First-principles data

Calculations on an O atom (bonded to 3 In; 2.65 Å from the defect) at an O vacancy holding one H (charge -1; as H on metal; the missing O was bonded to 3 In; nearest metals In at 1.8 Å, In at 1.9 Å, In at 2.2 Å, In at 3.5 Å and In at 3.5 Å) in amorphous In2O3 with DFT-r2SCAN (remark: not checked against measurements; a learned potential made the glass; it may ionize in a larger cell; metals trap two of the electrons, and in HSE06 such forms are almost never as stable as charge +1; without the cell's charged background, about 0.2 eV higher per unit of positive charge; with the core hole its sign may differ) yield an initial-state contribution to the O 1s binding energy shift from the average over O atoms in the defect-free film of -0.07 eV and a change in the atom's initial-state O 1s binding energy on introducing the defect of 0.07 eV. With DFT-r2SCAN, we obtain for an O atom (bonded to 3 In; 2.97 Å from the defect) at an O vacancy holding two H (charge +2; as one H on metal and a hydroxyl; the missing O was bonded to 2 Ga and 1 Zn; nearest metals Ga at 2.0 Å, Zn at 2.1 Å, Ga at 2.5 Å, Ga at 3.1 Å and In at 3.4 Å) in amorphous InGaZnO4 (remark: not checked against measurements; a learned potential made the glass; without the cell's charged background, about 0.2 eV higher per unit of positive charge; with the core hole its sign may differ) an initial-state contribution to the O 1s binding energy shift from the average over O atoms in the defect-free film of -0.10 eV and a change in the atom's initial-state O 1s binding energy on introducing the defect of 0.43 eV. With DFT-r2SCAN, we obtain for an O atom (bonded to 1 In, 1 Ga and 1 Zn; to 2 In, 1 Ga and 1 Zn without the defect; 2.28 Å from the defect) at an O vacancy (charge +2; the missing O was bonded to 1 In, 1 Ga and 2 Zn; nearest metals Zn at 1.7 Å, Zn at 2.1 Å, Ga at 2.3 Å, In at 2.7 Å and Zn at 3.1 Å) in amorphous In-Ga-Zn oxide (In:Ga:Zn = 1:1:4) (remark: not checked against measurements; a learned potential made the glass; without the cell's charged background, about 0.2 eV higher per unit of positive charge; with the core hole its sign may differ) an initial-state contribution to the O 1s binding energy shift from the average over O atoms in the defect-free film of 0.28 eV and a change in the atom's initial-state O 1s binding energy on introducing the defect of 0.07 eV. Calculations on an O atom (bonded to 1 In and 2 Ga; to 2 In and 2 Ga without the defect; 2.77 Å from the defect) at an O vacancy (charge +2; the missing O was bonded to 2 In and 2 Ga; nearest metals Ga at 2.2 Å, In at 2.3 Å, In at 2.5 Å, Ga at 2.8 Å and Zn at 3.3 Å) in amorphous indium gallium zinc oxide with an atomic ratio of In:Ga:Zn = 4:1:1 with DFT-r2SCAN (remark: not checked against measurements; a learned potential made the glass; includes a lasting rearrangement of the glass; without the cell's charged background, about 0.2 eV higher per unit of positive charge; with the core hole its sign may differ) yield an initial-state contribution to the O 1s binding energy shift from the average over O atoms in the defect-free film of -0.02 eV and a change in the atom's initial-state O 1s binding energy on introducing the defect of -0.71 eV. With DFT-r2SCAN, we obtain for an O atom (bonded to 2 In and 2 Zn; 2.78 Å from the defect) at interstitial H (charge -1; as a hydroxyl; nearest metals Zn at 2.2 Å, In at 2.6 Å, Zn at 2.9 Å, In at 3.1 Å and In at 3.1 Å) in amorphous In-Zn oxide (In:Zn = 2:1) (remark: not checked against measurements; a learned potential made the glass; the structure isn't a minimum in HSE06; it may ionize in a larger cell; metals trap two of the electrons, and in HSE06 such forms are almost never as stable as charge +1; includes a lasting rearrangement of the glass; without the cell's charged background, about 0.2 eV higher per unit of positive charge; with the core hole its sign may differ) an initial-state contribution to the O 1s binding energy shift from the average over O atoms in the defect-free film of -0.01 eV and a change in the atom's initial-state O 1s binding energy on introducing the defect of 0.04 eV. With DFT-r2SCAN, we obtain for an O atom (bonded to 3 In and 1 Ga; to 2 In and 1 Ga without the defect; 3.18 Å from the defect) at an O vacancy holding two H (charge 0; as two H on metals; the missing O was bonded to 1 In, 1 Ga and 2 Zn; nearest metals Ga at 1.8 Å, Zn at 1.8 Å, Zn at 2.5 Å, In at 2.9 Å and Zn at 3.5 Å) in amorphous indium gallium zinc oxide with an atomic ratio of In:Ga:Zn = 1:3:6 (remark: not checked against measurements; a learned potential made the glass; includes a lasting rearrangement of the glass; with the core hole its sign may differ) an initial-state contribution to the O 1s binding energy shift from the average over O atoms in the defect-free film of 0.19 eV and a change in the atom's initial-state O 1s binding energy on introducing the defect of 0.44 eV. Calculations on an O atom (bonded to 4 In; 2.67 Å from the defect) at an O vacancy (charge +2; the missing O was bonded to 1 In and 3 Zn; nearest metals Zn at 2.2 Å, Zn at 2.6 Å, In at 2.7 Å, Zn at 2.7 Å and Zn at 3.3 Å) in amorphous indium gallium zinc oxide with an atomic ratio of In:Ga:Zn = 3:1:1 with DFT-r2SCAN (remark: not checked against measurements; a learned potential made the glass; without the cell's charged background, about 0.2 eV higher per unit of positive charge; with the core hole its sign may differ) yield an initial-state contribution to the O 1s binding energy shift from the average over O atoms in the defect-free film of 0.51 eV and a change in the atom's initial-state O 1s binding energy on introducing the defect of 0.15 eV. With DFT-r2SCAN, we obtain for an O atom (bonded to 2 Ga and 1 Zn; to 1 In, 2 Ga and 1 Zn without the defect; 3.10 Å from the defect) at interstitial H (charge -1; as a hydroxyl; nearest metals Ga at 2.4 Å, Zn at 2.5 Å, In at 3.1 Å, Ga at 3.4 Å and Zn at 3.7 Å) in amorphous In-Ga-Zn oxide (In:Ga:Zn = 1:3:2) (remark: not checked against measurements; a learned potential made the glass; it may ionize in a larger cell; metals trap two of the electrons, and in HSE06 such forms are almost never as stable as charge +1; without the cell's charged background, about 0.2 eV higher per unit of positive charge; with the core hole its sign may differ) an initial-state contribution to the O 1s binding energy shift from the average over O atoms in the defect-free film of -0.42 eV and a change in the atom's initial-state O 1s binding energy on introducing the defect of -0.38 eV.